{"formula": "GeO2 (germanium dioxide)", "case": "diffusion of germanium-site aluminum via germanium vacancies, rutile, 5- charge state", "xc": "DFT (r2SCAN)", "remark": "The guest and the vacancy have formal charges of one sign, so they may repel, and be kept together only by the definition; this method missed its lab check", "migration barrier (along [1 -1 0]) [eV]": 2.67}
{"formula": "Ba3Ir(CN)3", "sg": "P63/m", "xc": "DFT (r2SCAN)", "volume [Å³ per atom]": 21.5}
{"formula": "(100) F6 In1 Ta1 surface", "sg": "Fm-3m, No. 225", "case": "F termination above InTaF4", "xc": "DFT (r2SCAN)", "filled surface states above valence top [eV]": 0.30, "tensile surface stress averaged over directions [N/m]": 0.1}
{"formula": "Ba0.5Sr1.5Nb5O9", "sg": "P4/mmm", "case": "random alloy", "xc": "DFT (r2SCAN)", "mixing energy [meV/atom]": 0.6, "interaction parameter [eV per shared site]": 0.024, "density [g/cm³]": 6.42, "volume above Vegard's law [%]": 0.0}
{"formula": "(2-21) Ca4 N4 Zr1 surface", "sg": "P-1, No. 2", "case": "CaN (out of Ca4 N4 Zr1) termination above Ca3ZrN3 (out of Ca4 N4 Zr1) and Ca4 N4 Zr1", "xc": "DFT (r2SCAN)", "filled surface states above valence top [eV]": 0.29, "empty surface states below conduction bottom [eV]": 1.17, "tensile surface stress averaged over directions [N/m]": -0.3}
{"formula": "Ba1 Mg1 O2", "sg": "Cmcm, No. 63", "case": "magnesium interstitial (Mg_{i})", "xc": "r²SCAN with HSE06 band edges", "remark": "further charges may be stable", "unpaired electrons (charge +2)": 0.00, "unpaired electrons (charge +1)": 1, "unpaired electrons (charge 0)": 0.00}
{"formula": "zinc-blende ZnSe", "sg": "F-43m", "case": "vacancy of Zn next to a vacancy of Zn", "xc": "DFT (r2SCAN)", "remark": "v_Zn–v_Zn(0) can rearrange into a lower defect; the host may rearrange around v_Zn–v_Zn(0); v_Zn–v_Zn can rearrange into a lower defect", "binding energy (positive if they attract) (v_Zn(0) + v_Zn(0) → v_Zn–v_Zn(0)) [eV]": 0.85}
{"formula": "(11-20) Mg1 Pd1 Sm1 surface", "sg": "P-62m, No. 189", "case": "half a plane of Mg termination above 2 Sm", "xc": "DFT (r2SCAN)", "work function [eV]": 2.84}